| Crystal | Space group | System | Theory | Remark | Result |
|---|---|---|---|---|---|
| zinc-blende-type ZnO alloyed with Zr, with cation-site fractions of 4.17% Zr and 4.17% compensating vacancies | - | 0 GPa, Zn$_{44}$Zr$_{2}$O$_{48}$ quasirandom supercell, single configuration | PBEsol | not checked against measurements | energy relative to the wurtzite phase 0.3 meV per formula unit |
| the reaction CH3OH* → CH2OH* + H* on Sc/Si-terminated ScSi(010) (axes c < a < b) | - | - | r²SCAN+rVV10//rev-vdW-DF2 | the same calculation in rev-vdW-DF2 missed its lab check | activation barrier from the adsorbed reactant 1.21 eV; energy of the transition state relative to the gas-phase reactant 0.19 eV |
| Si$_{0.5}$Ge$_{0.5}$(100)-(2×1):Cl (one Cl per dimer atom) | - | etch step (*Ge)2GeCl2 + HCl(g) → (*Ge)GeCl3 + *GeH (HCl breaking the Ge-Ge back bond; once the site has reacted with 1 HCl), reacting Ge initially bonded to two Cl (2.17, 2.18 Å) and two Ge (2.45, 2.46 Å), breaking the 2.46 Å bond, cell area 1.22 nm² | r²SCAN+rVV10 | this method missed its lab check on barriers; includes the strain of a crowded layer; one random arrangement of the alloy | activation barrier (from the adsorbed state) 1.61 eV; transition-state energy (relative to the separated reactants) 1.40 eV; reverse barrier 1.64 eV; overall barrier (largest rise from any state to a later one) 1.61 eV |
| GaAs | F$\bar{4}$3m, #216 | undissociated screw dislocation with interstitial O at its core,, Burgers vector 1/2⟨110⟩, line along ⟨110⟩, core structure: glide set, reconstructed with a double period, one defect per 16.0 Å of line | HSE06 on r²SCAN geometries | the same calculation in r2SCAN missed its lab check in Si | binding energy to the dislocation (positive if they attract, Fermi level 0.17 eV above the valence band) 2.21 eV; binding energy to the dislocation (positive if they attract, Fermi level 1.16 eV above the valence band) 2.21 eV |
| H-covered Ru(0001) (θ = 1 ML, fcc sites) | - | C atom (in C12H33HfN4, which has no bond to the surface; bonded to 2 H, N and C; C-N 1.50 Å, C-C 1.51 Å; one of 3 alike) of reacted Hf(NEtMe)4 (turned into C12H33HfN4 (with H from the slab, with no bond to the surface)), 0.63 nm⁻² coverage | r²SCAN ΔSCF on r²SCAN+rVV10 geometries | its lab check passed, but had no case like this; other products may be lower; the hole is probably overscreened in this small cell | core-level C 1s binding energy (from the Fermi level, calibrated to one measured line) 286.67 eV |
| amorphous gallium-zinc oxide (1:2 Ga:Zn) | - | O atom (bonded to 2 Ga and 1 Zn; 3.64 Å from the defect) at an O vacancy (charge 0; the missing O was bonded to 4 Zn; nearest metals Zn at 1.4 Å, Zn at 1.4 Å, Zn at 1.7 Å, Zn at 3.1 Å and Zn at 3.4 Å) | LAK on r²SCAN geometries | such values missed their lab check; a learned potential made the glass; the sign means little, as η is near 1 | quadrupole coupling C_Q of ¹⁷O -4.16 MHz |
| amorphous In-Ga-Zn oxide (In:Ga:Zn = 2:1:2) | - | O atom (bonded to 2 In, 1 Ga and 1 Zn; 3.39 Å from the defect) at an O vacancy with one H 3.2 Å away (charge -1; as H on metal; the missing O was bonded to 1 In, 1 Ga and 2 Zn; the metals nearest to the vacant site are Ga at 1.5 Å, In at 1.9 Å, Zn at 2.2 Å, In at 3.0 Å and In at 3.6 Å) | LAK on r²SCAN geometries | such values missed their lab check; a learned potential made the glass; metals trap two of the electrons, and in HSE06 such forms are almost never as stable as charge +1 | quadrupole coupling C_Q of ¹⁷O -1.47 MHz |
| the aqueous cleavage of the W-O bond of WO2(OH)-OWO2OH (a cluster model of WO3) by OH⁻ | - | 1 further explicit water, etchant at 1 mol/L, hydrolysis | r²SCAN-D4/SMD//B3LYP-D4 | this method missed its lab check; includes the metal's uptake of water; the metal may hold too few waters; with so few waters the separated reactants lie too high, so the etchant seems too reactive; forms with a further bridge, which can be much lower, were left out | Gibbs energy of the reactant complex relative to the separated reactants (25 °C) -135.7 kJ/mol |
| fluorinated monoclinic HfO2(-111), with 18.3 F per nm² | - | surface Hf atom (bonded to 4 F and 4 O; 2.2 Å below the adsorbate-free surface's top heavy atom) beside intact adsorbed HNMe2, coverage 0.76 per nm² | r²SCAN ΔSCF on r²SCAN+rVV10 geometries | its lab check passed, but had no case like this; the surface is metastable, as it has a lower form; its calibration, in a metal, may not carry over; a bond of the surface opens; less sure for a transition metal in a compound | core-level Hf 4f7/2 binding energy (from the vacuum level of the adsorbate-free surface, calibrated to one measured line) 24.78 eV |
| Ir(111), with a quarter layer of O in fcc hollows (2×2) | - | band of the C-C stretch of CH bonded to two C and Pt (mixed with the bend of CH bonded to two C and Pt; the higher in wavenumber of 2 such; one mode per cell) at the reacting site after the step Pt(MeCp)Me3 → C9H15Pt* + H* (Pt(MeCp)Me3 dissociates at a C-H bond of the ring's methyl), 1.0 nm² cell | PBEsol | such values missed their lab check in r2SCAN+rVV10; the product may have lower forms | harmonic wavenumber 1462 cm-1 |
| ordered Hf$_{0.5}$Zr$_{0.5}$O$_{2}$ | Pc, #7 | oxygen divacancy, on the O site with 2 Hf + 1 Zr neighbours at a mean 2.11 Å and the O site with 2 Hf + 2 Zr neighbours at a mean 2.19 Å, net spin 1 μB at charge +3 and 0 μB at charge +2, metastable configuration at charge +3 | DD-r²SCAN | one charge is never the lowest (negative U); the pair isn't bound at some charges; the host also self-traps holes; such barriers missed their lab check, and real ones can be far lower | classical capture barrier from the configuration-coordinate curves (hole capture at charge +2) 2.38 eV; Marcus capture barrier (hole capture at charge +2) 2.20 eV |
| gas-phase protolysis MoH2(EtCp)2 + HCl → MoH(EtCp)2Cl + H2 | - | - | transition-state theory with Eckart tunneling on PBE0-D3(BJ)//ωB97X-D3(BJ) | the same calculation in ωB97M-V missed its lab check on rates | log10 of the rate constant in cm³ molecule⁻¹ s⁻¹ (100 °C, high-pressure limit) -28.1; log10 of the rate constant in cm³ molecule⁻¹ s⁻¹ (200 °C, high-pressure limit) -24.9; log10 of the rate constant in cm³ molecule⁻¹ s⁻¹ (300 °C, high-pressure limit) -22.8; log10 of the rate constant in cm³ molecule⁻¹ s⁻¹ (400 °C, high-pressure limit) -21.3 |
| gaseous SnH(CF3) | - | name: hydrido(trifluoromethyl)tin | binary-encounter-Bethe (BEB) theory on G0W0 levels//ωB97X-D3(BJ) | not checked against measurements | electron-impact ionization rate coefficient (Maxwellian electrons, kT = 2 eV) 2.4e-16 m³/s; electron-impact ionization rate coefficient (Maxwellian electrons, kT = 3 eV) 1.8e-15 m³/s; electron-impact ionization rate coefficient (Maxwellian electrons, kT = 5 eV) 1.1e-14 m³/s; electron-impact ionization rate coefficient (Maxwellian electrons, kT = 10 eV) 5.9e-14 m³/s |
| encounter complex in the gas-phase protolytic reaction of SiF(OCH$_{3}$)$_{3}$ with HF yielding SiF$_{2}$(OCH$_{3}$)$_{2}$ and CH$_{3}$OH | - | spin singlet | ωB97X-D3(BJ) | - | H-O distance (bond that the reaction forms) 1.64 Å; H-O Mayer bond order (bond that the reaction forms) 0.09 |
| gas-phase dissociative ionization e⁻ + ScCp2(SH) → ScCp2⁺ + SH + 2 e⁻ | - | - | B2GP-PLYP-D3(BJ)//ωB97X-D3(BJ) | not checked against measurements | thermochemical threshold energy at 0 K 9.05 eV |
| HCOO* on C$_{6}$H$_{6}$-precovered Mo(321), 1.2 C$_{6}$H$_{6}$ nm⁻² | - | supercell area of 1.67 nm² | r²SCAN+rVV10//rev-vdW-DF2 | the same calculation in rev-vdW-DF2 missed its lab check on clean surfaces; the clean surface's cell may differ in width | change in adsorption energy from the clean surface (positive if weaker) 0.00 eV |
| the third transition state in the aqueous cleavage of the Si-Si bond of SiH(OH)-SiH2 in the ring SiH(OH)(SiH2)5 (a cluster model of amorphous silicon) by HF2⁻ | - | 3 further explicit waters, etchant at 1 mol/L, associative path; at this point: 3 H transfers | B3LYP-D4/C-PCM | - | Si-Si distance (bond to the leaving group) 4.069 Å; magnitude of the imaginary frequency 930 cm-1 |
| ZnS | P6$_{3}$mc, #186 | (0001) facet, wurtzite, 18.8 Å slab, stepped cut, 7.62 × 7.62 Å surface cell at 60°, one of the two faces, outermost Zn atom | r2SCAN | may depend on the slab's thickness | Bader charge (the lower of its 2 distinct values) 0.89 e; Bader charge (the higher of its 2 distinct values) 0.94 e; shortest Zn-S distance (the lower of its 2 distinct values) 2.225 Å; shortest Zn-S distance (the higher of its 2 distinct values) 2.273 Å |
| WF$_{6}$ adsorbed on a chlorinated α-Al$_{2}$O$_{3}$(0001) surface with 5.1 Cl per nm² in terminal sites and 5.1 OH per nm² in bridging sites | - | molecular adsorbate, areal density 0.73 nm⁻² | HSE06-D3//r²SCAN+rVV10 | not checked against measurements; at best metastable, as a reacted form is lower in r2SCAN+rVV10 | adsorption energy (negative if bound) -0.29 eV |
| BN | F-43m | Pd on B's site | DD-RSH-CAM | less sure for a partly filled d or f shell | transition level above valence band (+2/+1) 0.65 eV; transition level below conduction band (+2/+1) 5.89 eV; transition level above valence band (+1/0) 1.57 eV; transition level below conduction band (+1/0) 4.98 eV; transition level above valence band (0/-1) 3.72 eV; transition level below conduction band (0/-1) 2.82 eV |
| zinc-blende CdTe | F-43m | interstitial F | HSE06 | - | distance from the F atom to its nearest neighbour, Te (charge +1) 2.09 Å |
| Cu2O | Pn-3m | Cl on O's site next to Na on Cu's site, charge +1, atom: Cl with 3 Cu at 2.11 to 2.18 Å and 1 Na at 2.51 Å, part of the defect | HSE06 ΔSCF on r²SCAN geometries | such values missed their lab check, which had only other elements | core-level Cl 2p binding-energy shift (relative to Cl on O's site at charge +1) -0.76 eV |
| ZrF$_{4}$ (amorphous) | - | reaction Zr(C2H5)2* + F* + Zn(C2H5)2(g) → Zr(C2H5)3* + ZnF(C2H5)(g) at a top Zr atom (originally bonded to 6 F), 1.39 nm² supercell | RPBE//r²SCAN+rVV10 | not checked against measurements; one site of one small amorphous model | reaction energy of the ligand's uptake 2.16 eV |
| N_O defect in a-In-Ga-Zn-O with a cation ratio of In:Ga:Zn = 3:1:2 | - | Fermi level at E$_{c}$, reference states 1/2 N$_{2}$ and 1/2 O$_{2}$, first shell of the O site before defect formation: Zn 1.93 Å, In 2.17 Å, Zn 2.22 Å, In 2.26 Å | HSE06 | a learned potential made the glass; not checked against measurements, and a related check on crystals missed; one site in one model; includes a lasting rearrangement of the glass | formation energy (charge +1) 5.20 eV |
| amorphous indium-gallium oxide (3:1 In:Ga) | - | O atom (bonded to 4 In; 2.87 Å from the defect) at interstitial H (charge -1; as H on metal; nearest metals In at 1.7 Å, In at 2.1 Å, In at 2.9 Å, Ga at 3.0 Å and In at 3.6 Å) | r2SCAN | not checked against measurements; a learned potential made the glass; usually not the lowest form at this charge; includes a lasting rearrangement of the glass; without the cell's charged background, about 0.2 eV higher per unit of positive charge; with the core hole its sign may differ | initial-state O 1s binding-energy shift (relative to its element's mean in the defect-free film) -0.37 eV; initial-state O 1s binding-energy shift (relative to the same atom without the defect) -0.04 eV |
| Ge(100)-(2×1), with one SH and one H on each dimer, and every SH on the same side of the row | - | etch step (*Ge)2(*GeH)Ge(SH) + HCl(g) → (*Ge)2GeCl(SH) + *GeH2 (HCl breaking the Ge-Ge dimer bond), at a site where one Ge atom starts bonded to S at 2.26, Ge at 2.45, Ge at 2.46, Ge at 2.50 Å, 1.28 nm² cell | transition-state theory on ωB97M-V//r²SCAN+rVV10 | r2SCAN+rVV10 missed its lab check on barriers; a lower path may exist | log10 of the rate of crossing the barrier in s⁻¹ (from the gas at 1 Torr, per free site, 25 °C) -19.3; log10 of the rate of crossing the barrier in s⁻¹ (from the gas at 1 Torr, per free site, 250 °C) -9.7; log10 of the rate of crossing the barrier in s⁻¹ (from the gas at 1 Torr, per free site, 600 °C) -4.5; log10 of the rate constant of crossing the barrier in s⁻¹ (from the adsorbed state, 25 °C) -12.9; log10 of the rate constant of crossing the barrier in s⁻¹ (from the adsorbed state, 250 °C) -1.9 |
| amorphous indium-gallium oxide (1:1 In:Ga) | - | O atom (of those within 4 Å) whose 1s level changes most at an O vacancy (charge 0) | LAK ΔSCF on r²SCAN geometries | not checked against measurements; a learned potential made the glass; some sites may ionize in a larger cell; some sites aren't minima in HSE06; some sites include a lasting rearrangement of the glass | core-level O 1s binding-energy shift (relative to its element's mean in the defect-free film, mean over 32 sites) -0.07 eV; core-level O 1s binding-energy shift (relative to its element's mean in the defect-free film, lowest of 32 sites) -0.93 eV; core-level O 1s binding-energy shift (relative to its element's mean in the defect-free film, highest of 32 sites) 1.20 eV; scatter (1σ) of the core-level O 1s binding-energy shift (over 32 sites) 0.51 eV; core-level O 1s binding-energy shift (relative to its element's mean in the defect-free film, mean over the 5 sites where it's bonded to 3 Ga) 0.85 eV; core-level O 1s binding-energy shift (relative to its element's mean in the defect-free film, mean over the 11 sites where it's bonded to 2 In and 1 Ga) -0.31 eV |
| Si(100)-(2×1), with one NH2 and one H on each dimer, and every NH2 on the same side of the row | - | reaction N-H* + SiH2(NEt2)2 → N-SiH2(NEt2)* + HNEt2 (first ligand exchange), 1.18 nm² cell | r²SCAN+rVV10 | not checked against measurements | adsorption energy before reaction (negative if bound) -0.68 eV; reaction energy (from the separated reactants to the separated products) 0.22 eV; reaction energy (from the separated reactants to the separated products, at the best site found) -0.52 eV |
| amorphous SiO2 with 4.1 Si-CH3 per nm² | - | band of the symmetric Si-C stretch of CH3 bonded to Si (one mode per cell), 1.5 nm² surface cell | PBEsol | not checked against measurements; one small patch, and a learned potential made the glass; less sure, as it couples to atoms that were held; rough, from few k-points | infrared intensity (per cell, summed over both in-plane directions) 13 km/mol |
| the aqueous cleavage of the Si-N bond of Si(OH)3-NH2 (a cluster model of silicon nitride) by HF | - | 2 further explicit waters, etchant at 1 mol/L, associative path | LC-ωPBE-D3(BJ)/SMD//B3LYP-D4 | this method missed its lab check; the change with temperature is unreliable; ωB97M-V's Si-N barriers are far below those from measured etch rates | log10 of the Eyring rate per bond in s⁻¹ (80 °C, 1 mol/L of etchant) 8.2 |
| solid Mn(C10H27Si3)(C9H21Si2) (C10H27Si3 has SMILES C[Si](C)(C)[C-]([Si](C)(C)C)[Si](C)(C)C, C9H21Si2 has SMILES C[Si](C)(C)C=C[CH-][Si](C)(C)C) | - | molecular crystal, SG P$\bar{1}$, 2 f.u./primitive cell | r²SCAN-D4//rev-vdW-DF2 | the same calculation in rev-vdW-DF2 missed its lab check on differences between like compounds | static sublimation energy (no vibrations) 122.2 kJ/mol; sublimation enthalpy at 298 K 119.1 kJ/mol; D4 dispersion part of the static sublimation energy 92.7 kJ/mol |
| amorphous CaMgSi2O6 | - | one N2 molecule, at one cell's bottleneck, in a ring of 2 Mg, 4 Si and 6 O atoms, centred 1.74 Å from the nearest atom of the undisturbed glass, closest contact N to Mg 2.38 Å | PBE0-D3(BJ) on r²SCAN+rVV10 geometries | not checked against measurements; a learned potential made the glass; bonds of the glass change | barrier to permeation (highest point of the easiest path through the glass, relative to the free gas) 1.99 eV; barrier to diffusion (highest point of the easiest path through the glass, relative to the lowest site) 1.80 eV |